Computed values

1. Al4CuPd (No. 123): PET-OMat-S (machine-learned potential) C44 45.63 GPa, ν_VRH 0.302, polycrystalline longitudinal elastic wave velocity vl 5.919 km s⁻¹, transverse elastic wave velocity in the polycrystal 3.152 km s⁻¹, Debye characteristic temperature from elastic data 408.1 K
2. InB3N4 (No. 12): LDA E_f -1.02 eV/atom
3. RuBiO3 (No. 161): SevenNet-l3i5 (machine-learned potential) C44 54.85 GPa, ν_VRH 0.369, polycrystalline longitudinal elastic wave velocity vl 4.537 km s⁻¹, transverse elastic wave velocity in the polycrystal 2.066 km s⁻¹, Debye characteristic temperature from elastic data 296.3 K
4. VTiNb2O8 (No. 12), +1.5% [010]/[001] shear strain: GGA-PBEsol mean density of states in a window of roughly ±0.4 eV centred on EF 0.462 states/eV per atom, spin polarization near the Fermi level 53.02 %, largest on-site spin moment 1.596 μB, strain energy 0.756 meV per atom, τ 1.481 GPa
5. Hf2ZrS6, sheet, +0.75% biaxial strain in its plane: GGA-PBEsol (remark: doubtful) CBM effective mass 0.45 mₑ
6. Cr4S3Se3 (No. 146), +0.8% [0001] uniaxial strain: SevenNet-l3i5 (machine-learned potential) strain energy 0.183 meV per atom, longitudinal stress in uniaxial tension (+) or compression (−) 0.396 GPa
7. InGaAsSb (I-4m2): GGA-PBE energy relative to the Pmm2 ordering 3.484 meV per atom
8. BiSb3SeTe5 (No. 8), biaxially strained by -2.4% in the (100) plane: HSE06@PBE computed lowest direct bandgap 0.167 eV